First-principles data

[HSE06 ΔSCF on r²SCAN+rVV10 geometries] (101) surface of α-cristobalite SiO2 bearing 2.4 trimethylsiloxy and 2.4 OH groups per square nanometer, O atom (in a molecule with no bond to the surface; bonded to C; accepting an H bond from O) of intact adsorbed benzaldehyde, areal coverage of 0.61 per square nanometer (remark: its lab check passed, but had no case like this; one of several forms of this termination; at best metastable, as a reacted form is lower): O 1s core-level binding energy (CLBE, from the surface's pre-adsorption vacuum level, aligned to one measured peak) = 537.06 eV, O 1s BE shift from the substrate signal = -0.16 eV
[PBEsol ΔSCF on r²SCAN+rVV10 geometries] hydroxylated monoclinic HfO2(-111), with 2.3 terminal OH and 2.3 bridging OH per nm², surface O atom (bonded to 2 Hf, and to Ta of the adsorbate; 0.6 Å below the adsorbate-free surface's top heavy atom) beside the adsorbed product of the step O-H* + Ta(NMe2)5 → O-Ta(NMe2)4* + HNMe2, coverage 0.76 per nm² (remark: its lab check passed, but had no case like this; the product may have lower forms): O 1s core-level binding energy (CLBE, from the surface's pre-adsorption vacuum level, aligned to one measured peak) = 535.21 eV, O 1s BE shift from the substrate signal = -0.14 eV